Q: What does HSE06 give for NaGeN (No. 186)?
A: The theoretical bandgap is 2.67 eV.

Q: What does r2SCAN give for the (10-1) facet of Zr₂AlGe (No. 11) (remark: on (10−1), next to Zr)?
A: The dissociation barrier of adsorbed H₂ (r2SCAN) is 0.22 eV and the transition-state energy ETS for dissociative adsorption of H₂ (r²SCAN) is -0.12 eV.

Q: What does r2SCAN give for ordered Hf₀.₂₅Ti₀.₇₅C (No. 166)?
A: The crystal density is 7.15 g/cm3, the energy above the convex hull of competing phases is 38 meV atom⁻¹, the E_coh per atom is 7.33 eV/atom and the total density of states (TDOS) at EF is 0.13 per eV per atom.

Task: estimate the r2SCAN result for a neutral Zn vacancy in CaPd2Zn9 (I41/amd).
Answer: change in net magnetic moment per vacancy 0.00 μB